Calculated properties

Formula, Space group, Method, Occupied Bi 6p band center relative to the Fermi level [eV]
Hf2CBi, P63/mmc, r²SCAN, -3.66